Co2Ag2CuNi [C2/m]
functional: PET-OMat-S (machine-learned potential)
E_form: 0.26 eV atom⁻¹

Zr2Ir2InAl [P-6m2]
functional: r2SCAN meta-GGA
E_form: -0.72 eV atom⁻¹

MgHg3Se3Te [P3m1]
functional: r2SCAN meta-GGA
E_form: -0.51 eV atom⁻¹

YCoFeGe2 [I-4m2]
functional: MACE-MPA-0 (machine-learned potential)
E_form: -0.55 eV atom⁻¹

Ru2NiCu2Al5 [Cm]
functional: r2SCAN+rVV10
E_form: -0.37 eV atom⁻¹

NiTl2F6 [P-3m1]
functional: r2SCAN meta-GGA
E_form: -1.95 eV atom⁻¹

PbCdSe2 [I-42d]
functional: PET-MAD-S 1.6 (machine-learned potential)
E_form: -0.57 eV atom⁻¹

Mg3BeN2O [P4/mmm]
functional: RPA@r2SCAN
E_form: -1.51 eV atom⁻¹

W3In [P4/mmm]
functional: r2SCAN meta-GGA
E_form: 0.46 eV atom⁻¹

Tl2Bi2Se5 [P-3m1]
functional: DFT-LDA
remark: doubtful: it includes the strain energy of another functional's geometry
E_form: -0.29 eV atom⁻¹

WNi3 [P4/mmm]
functional: RPA@r2SCAN
E_form: 0.09 eV atom⁻¹

NaAlSSe [R3m]
functional: r2SCAN meta-GGA
E_form: -1.27 eV atom⁻¹

PbSnSe3 [Amm2]
functional: SCAN
remark: doubtful: it includes the strain energy of another functional's geometry
E_form: -0.26 eV atom⁻¹

Hf2TiSe4Te2 [C2/m]
functional: rev-vdW-DF2
E_form: -1.10 eV atom⁻¹

tin monosulfide (SnS) [P63mc]
functional: RPA@r2SCAN
remark: doubtful: it includes the strain energy of another functional's geometry
E_form: -0.31 eV atom⁻¹
lab value: SnS (Pnma): formation enthalpy -100 kJ/mol (298 K)

Mg2WMoN4 [P-6m2]
functional: SevenNet-0 (machine-learned potential)
E_form: -0.80 eV atom⁻¹